DFT results

Q: What does LAK on r2SCAN geometries give for a Ga atom (neighbours O at 1.82, 1.86 and 1.87 Å; nearest metal Ga at 2.80 Å; 1.78 Å from the defect) at an O vacancy holding one H (charge 0; as H on metal; the missing O was bonded to 2 Ga and 1 Zn; nearest metals Ga at 1.6 Å, Ga at 1.8 Å, Zn at 2.1 Å, Ga at 3.2 Å and Ga at 3.3 Å) in amorphous Ga-Zn oxide (Ga:Zn = 2:1) (remark: not checked against measurements; a learned potential made the glass; the isotropic part lacks core polarization; this form is never the stable one in HSE06)?
A: The isotropic ⁶⁹Ga hyperfine coupling is 781 MHz, the principal ⁶⁹Ga hyperfine value (smallest in size) is 725 MHz, the principal ⁶⁹Ga hyperfine value (middle in size) is 727 MHz and the principal ⁶⁹Ga hyperfine value (largest in size) is 892 MHz.

Q: What does r²SCAN give for a Ga atom (neighbours O at 1.83, 1.89 and 1.95 Å; nearest metal Ga at 2.91 Å; 1.92 Å from the defect) with the most spin in its sphere at an O vacancy holding one H (charge 0; as H on metal; the missing O was bonded to 2 Ga; nearest metals Ga at 1.6 Å, Ga at 1.9 Å, Ga at 2.6 Å, In at 3.2 Å and Ga at 3.5 Å) in amorphous ternary oxide containing indium and gallium in a mole ratio of 1 to 2 (remark: not checked against measurements; a learned potential made the glass; it may ionize in a larger cell; this method's Ga and In couplings were 30 to 70% too small in two measured radicals; the isotropic part lacks core polarization; this form is never the stable one in HSE06)?
A: The isotropic ⁶⁹Ga hyperfine coupling is 3747 MHz, the principal ⁶⁹Ga hyperfine value (smallest in size) is 3663 MHz, the principal ⁶⁹Ga hyperfine value (middle in size) is 3665 MHz and the principal ⁶⁹Ga hyperfine value (largest in size) is 3912 MHz.

Q: What does LAK on r2SCAN geometries give for a Ga atom (neighbours O at 1.84, 1.87 and 1.87 Å; nearest metal Zn at 3.16 Å; 1.81 Å from the defect) with the most spin in its sphere at an O vacancy (charge +1; the missing O was bonded to 1 In, 1 Ga and 2 Zn; nearest metals Ga at 1.8 Å, In at 2.1 Å, Zn at 2.3 Å, Zn at 2.5 Å and In at 3.6 Å) in a-InGaZnO₄ model prepared by cooling at 270 K/ps (remark: not checked against measurements; a learned potential made the glass; the isotropic part lacks core polarization; this form is never the stable one in HSE06)?
A: The isotropic ⁶⁹Ga hyperfine coupling is 1421 MHz, the principal ⁶⁹Ga hyperfine value (smallest in size) is 1361 MHz, the principal ⁶⁹Ga hyperfine value (middle in size) is 1366 MHz and the principal ⁶⁹Ga hyperfine value (largest in size) is 1535 MHz.

Q: What does r²SCAN give for a Ga atom (neighbours O at 1.84, 1.87, 1.88 and 1.92 Å; H at 1.96 Å; nearest metal Ga at 2.80 Å; 1.96 Å from the defect) at interstitial H (charge 0; as H on metal; nearest metals Zn at 1.7 Å, Ga at 2.0 Å, Zn at 2.3 Å, Ga at 2.5 Å and Ga at 3.4 Å) in amorphous phase of In-Ga-Zn-O with 1:1:2 cation stoichiometry (remark: a learned potential made the glass; the structure isn't a minimum in HSE06; this method's Ga and In couplings were 30 to 70% too small in two measured radicals; the isotropic part lacks core polarization; this form is never the stable one in HSE06)?
A: The isotropic ⁶⁹Ga hyperfine coupling is -137 MHz, the principal ⁶⁹Ga hyperfine value (smallest in size) is -124 MHz, the principal ⁶⁹Ga hyperfine value (middle in size) is -139 MHz and the principal ⁶⁹Ga hyperfine value (largest in size) is -147 MHz.

Q: What does LAK on r2SCAN geometries give for a Ga atom (neighbours O at 1.88, 1.88 and 1.89 Å; nearest metal Ga at 2.80 Å; 2.16 Å from the defect) with the most spin in its sphere at an O vacancy holding one H (charge 0; as H on metal; the missing O was bonded to 3 Ga; nearest metals Ga at 1.7 Å, Ga at 2.2 Å, Ga at 2.4 Å, Ga at 3.1 Å and Zn at 3.5 Å) in amorphous Ga-Zn oxide (Ga:Zn = 5:1) (remark: not checked against measurements; a learned potential made the glass; the isotropic part lacks core polarization; this form is never the stable one in HSE06)?
A: The isotropic ⁶⁹Ga hyperfine coupling is 4005 MHz, the principal ⁶⁹Ga hyperfine value (smallest in size) is 3921 MHz, the principal ⁶⁹Ga hyperfine value (middle in size) is 3923 MHz and the principal ⁶⁹Ga hyperfine value (largest in size) is 4172 MHz.

Q: What does r²SCAN give for a Ga atom (neighbours O at 1.81, 1.85, 1.87 and 1.96 Å; nearest metal Ga at 2.80 Å; 4.53 Å from the defect) at an O vacancy (charge +1; the missing O was bonded to 3 Ga; nearest metals Ga at 1.7 Å, Ga at 2.3 Å, Ga at 3.1 Å, Ga at 3.3 Å and Ga at 3.6 Å) in amorphous Ga2O3 (remark: not checked against measurements; a learned potential made the glass; this method's Ga and In couplings were 30 to 70% too small in two measured radicals; the isotropic part lacks core polarization; this form is never the stable one in HSE06)?
A: The isotropic ⁶⁹Ga hyperfine coupling is 37.4 MHz, the principal ⁶⁹Ga hyperfine value (smallest in size) is 33.9 MHz, the principal ⁶⁹Ga hyperfine value (middle in size) is 34.2 MHz and the principal ⁶⁹Ga hyperfine value (largest in size) is 44.2 MHz.

Q: What does HSE06 on r2SCAN geometries give for a Ga atom (neighbours O at 1.77, 1.84 and 1.93 Å; nearest metal Ga at 2.82 Å; 1.97 Å from the defect) with the most spin in its sphere at an O vacancy (charge +1; the missing O was bonded to 1 In and 2 Ga; nearest metals Ga at 1.5 Å, Ga at 2.0 Å, In at 2.5 Å, Ga at 3.3 Å and Ga at 3.6 Å) in amorphous In-Ga oxide (In:Ga = 1:5) (remark: not checked against measurements; a learned potential made the glass; this method's Ga and In couplings were 30 to 70% too small in two measured radicals; the isotropic part lacks core polarization; this form is never the stable one in HSE06)?
A: The isotropic ⁶⁹Ga hyperfine coupling is 1237 MHz, the principal ⁶⁹Ga hyperfine value (smallest in size) is 1172 MHz, the principal ⁶⁹Ga hyperfine value (middle in size) is 1173 MHz and the principal ⁶⁹Ga hyperfine value (largest in size) is 1365 MHz.

Task: estimate the HSE06 on r2SCAN geometries result for a Ga atom (neighbours O at 1.83, 1.88, 1.89 and 2.28 Å; nearest metal Zn at 2.83 Å; 1.8 Å from the defect) at an O vacancy (charge +1; the missing O was bonded to 1 In and 2 Ga; nearest metals Ga at 1.8 Å, In at 1.9 Å, Ga at 2.9 Å, In at 3.0 Å and Zn at 3.3 Å) in amorphous phase of In-Ga-Zn-O with 4:2:3 cation stoichiometry (remark: not checked against measurements; a learned potential made the glass; this method's Ga and In couplings were 30 to 70% too small in two measured radicals; the isotropic part lacks core polarization; this form is never the stable one in HSE06).
Answer: isotropic ⁶⁹Ga hyperfine coupling 625 MHz, principal ⁶⁹Ga hyperfine value (smallest in size) 578 MHz, principal ⁶⁹Ga hyperfine value (middle in size) 581 MHz and principal ⁶⁹Ga hyperfine value (largest in size) 714 MHz

Q: What does HSE06 on r2SCAN geometries give for a Ga atom (neighbours O at 1.81, 1.88 and 1.90 Å; nearest metal Zn at 2.92 Å; 1.73 Å from the defect) with the most spin in its sphere at an O vacancy (charge +1; the missing O was bonded to 2 Ga and 1 Zn; nearest metals Ga at 1.7 Å, Ga at 1.8 Å, Zn at 2.0 Å, Ga at 2.7 Å and Zn at 3.4 Å) in amorphous phase of In-Ga-Zn-O with 1:3:2 cation stoichiometry (remark: not checked against measurements; a learned potential made the glass; this method's Ga and In couplings were 30 to 70% too small in two measured radicals; the isotropic part lacks core polarization; this form is never the stable one in HSE06)?
A: The isotropic ⁶⁹Ga hyperfine coupling is 1669 MHz, the principal ⁶⁹Ga hyperfine value (smallest in size) is 1597 MHz, the principal ⁶⁹Ga hyperfine value (middle in size) is 1600 MHz and the principal ⁶⁹Ga hyperfine value (largest in size) is 1810 MHz.

Q: What does LAK on r2SCAN geometries give for a Ga atom (neighbours O at 1.81, 1.84 and 1.90 Å; nearest metal Ga at 2.73 Å; 1.64 Å from the defect) with the most spin in its sphere at an O vacancy (charge +1; the missing O was bonded to 2 Ga and 1 Zn; nearest metals Ga at 1.6 Å, Ga at 1.8 Å, Zn at 2.5 Å, Ga at 3.4 Å and Zn at 3.5 Å) in amorphous phase of In-Ga-Zn-O with 1:3:6 cation stoichiometry (remark: not checked against measurements; a learned potential made the glass; the isotropic part lacks core polarization; this form is never the stable one in HSE06)?
A: The isotropic ⁶⁹Ga hyperfine coupling is 950 MHz, the principal ⁶⁹Ga hyperfine value (smallest in size) is 882 MHz, the principal ⁶⁹Ga hyperfine value (middle in size) is 886 MHz and the principal ⁶⁹Ga hyperfine value (largest in size) is 1083 MHz.

Q: What does HSE06 on r2SCAN geometries give for a Ga atom (neighbours O at 1.86, 1.92 and 1.93 Å; nearest metal Zn at 2.87 Å; 1.84 Å from the defect) with the most spin in its sphere at an O vacancy holding one H (charge 0; as H on metal; the missing O was bonded to 2 Ga and 2 Zn; nearest metals Ga at 1.8 Å, Ga at 1.8 Å, Zn at 2.3 Å, Zn at 2.3 Å and Zn at 3.5 Å) in amorphous ternary oxide containing gallium and zinc in a mole ratio of 1 to 1 (remark: not checked against measurements; a learned potential made the glass; this method's Ga and In couplings were 30 to 70% too small in two measured radicals; the isotropic part lacks core polarization; this form is never the stable one in HSE06)?
A: The isotropic ⁶⁹Ga hyperfine coupling is 3051 MHz, the principal ⁶⁹Ga hyperfine value (smallest in size) is 2982 MHz, the principal ⁶⁹Ga hyperfine value (middle in size) is 2985 MHz and the principal ⁶⁹Ga hyperfine value (largest in size) is 3184 MHz.

Task: estimate the HSE06 on r2SCAN geometries result for a Ga atom (neighbours O at 1.84, 1.85, 1.90 and 2.00 Å; nearest metal In at 3.03 Å; 1.97 Å from the defect) at an O vacancy (charge +1; the missing O was bonded to 1 In and 2 Ga; nearest metals Ga at 2.0 Å, In at 2.1 Å, Ga at 2.6 Å, Ga at 2.9 Å and In at 3.6 Å) in amorphous In-Ga oxide (In:Ga = 2:1) (remark: not checked against measurements; a learned potential made the glass; the structure isn't a minimum in HSE06; it may ionize in a larger cell; this method's Ga and In couplings were 30 to 70% too small in two measured radicals; the isotropic part lacks core polarization; this form is never the stable one in HSE06).
Answer: isotropic ⁶⁹Ga hyperfine coupling 562 MHz, principal ⁶⁹Ga hyperfine value (smallest in size) 540 MHz, principal ⁶⁹Ga hyperfine value (middle in size) 545 MHz and principal ⁶⁹Ga hyperfine value (largest in size) 600 MHz

Q: What does r²SCAN give for a Ga atom (neighbours O at 1.83, 1.84 and 1.87 Å; H at 1.98 Å; nearest metal Ga at 2.92 Å; 1.98 Å from the defect) with the most spin in its sphere at an O vacancy holding two H (charge +1; as H2; the missing O was bonded to 3 Ga; nearest metals Ga at 1.8 Å, Ga at 2.2 Å, Ga at 2.3 Å, Ga at 3.3 Å and In at 3.4 Å) in amorphous ternary oxide containing indium and gallium in a mole ratio of 1 to 1 (remark: not checked against measurements; a learned potential made the glass; it may ionize in a larger cell; this method's Ga and In couplings were 30 to 70% too small in two measured radicals; the isotropic part lacks core polarization; this form is never the stable one in HSE06)?
A: The isotropic ⁶⁹Ga hyperfine coupling is 1234 MHz, the principal ⁶⁹Ga hyperfine value (smallest in size) is 1186 MHz, the principal ⁶⁹Ga hyperfine value (middle in size) is 1187 MHz and the principal ⁶⁹Ga hyperfine value (largest in size) is 1327 MHz.

Q: What does LAK on r2SCAN geometries give for a Ga atom (neighbours O at 1.89, 1.90 and 1.90 Å; H at 1.88 Å; nearest metal Zn at 3.00 Å; 1.66 Å from the defect) with the most spin in its sphere at an O vacancy holding one H (charge 0; as H on metal; the missing O was bonded to 2 Ga and 1 Zn; nearest metals Ga at 1.7 Å, Ga at 2.0 Å, Zn at 2.2 Å, Ga at 3.3 Å and Ga at 3.3 Å) in amorphous phase of In-Ga-Zn-O with 1:4:1 cation stoichiometry (remark: not checked against measurements; a learned potential made the glass; it may ionize in a larger cell; the isotropic part lacks core polarization; this form is never the stable one in HSE06)?
A: The isotropic ⁶⁹Ga hyperfine coupling is 2607 MHz, the principal ⁶⁹Ga hyperfine value (smallest in size) is 2553 MHz, the principal ⁶⁹Ga hyperfine value (middle in size) is 2561 MHz and the principal ⁶⁹Ga hyperfine value (largest in size) is 2706 MHz.

Q: What does r²SCAN give for a Ga atom (neighbours O at 1.82, 1.85, 1.90 and 1.92 Å; nearest metal Zn at 2.82 Å; 4.59 Å from the defect) at an O vacancy holding one H (charge 0; as H on metal; the missing O was bonded to 4 Zn; nearest metals Zn at 1.9 Å, Zn at 1.9 Å, Zn at 1.9 Å, Zn at 2.7 Å and Zn at 2.9 Å) in amorphous Ga-Zn oxide (Ga:Zn = 1:5) (remark: not checked against measurements; a learned potential made the glass; it may ionize in a larger cell; this method's Ga and In couplings were 30 to 70% too small in two measured radicals; the isotropic part lacks core polarization; this form is never the stable one in HSE06)?
A: The isotropic ⁶⁹Ga hyperfine coupling is 54.3 MHz, the principal ⁶⁹Ga hyperfine value (smallest in size) is 52.8 MHz, the principal ⁶⁹Ga hyperfine value (middle in size) is 53.0 MHz and the principal ⁶⁹Ga hyperfine value (largest in size) is 57.0 MHz.

Q: What does LAK on r2SCAN geometries give for a Ga atom (neighbours O at 1.82, 1.84, 1.87 and 1.93 Å; nearest metal Zn at 2.98 Å; 4.17 Å from the defect) at an O vacancy (charge +1; the missing O was bonded to 1 In, 1 Ga and 1 Zn; nearest metals Ga at 1.7 Å, In at 2.1 Å, Zn at 2.4 Å, In at 3.5 Å and In at 3.5 Å) in amorphous In-Ga-Zn oxide (In:Ga:Zn = 1:1:4) (remark: not checked against measurements; a learned potential made the glass; it may ionize in a larger cell; the isotropic part lacks core polarization; this form is never the stable one in HSE06)?
A: The isotropic ⁶⁹Ga hyperfine coupling is 56.3 MHz, the principal ⁶⁹Ga hyperfine value (smallest in size) is 53.5 MHz, the principal ⁶⁹Ga hyperfine value (middle in size) is 53.7 MHz and the principal ⁶⁹Ga hyperfine value (largest in size) is 61.7 MHz.